{"compound": "trigonal YScAlN₃", "space_group": "P3m1, #156", "method": "LDA (VWN)", "remark": "doubtful: the gap is so narrow that the bands may be inverted", "electron effective mass m* [mₑ]": 0.28}
{"compound": "NbMo₂ReS₈", "system": "2D sheet, isotropic in-plane strain of +1%", "method": "DFT (PBE)", "remark": "doubtful", "electron effective mass m* [mₑ]": 1.30}
{"compound": "hexagonal tin(IV) oxide", "space_group": "P6₂22, #180", "method": "DFT (PBE)", "electron effective mass m* [mₑ]": 0.40, "experimental value": "SnO2 (P42/mnm): electron mass 0.3 m_e (density-of-states)"}
{"compound": "PbSnS₂", "system": "2D sheet", "method": "DFT (PBE)", "electron effective mass m* [mₑ]": 0.20}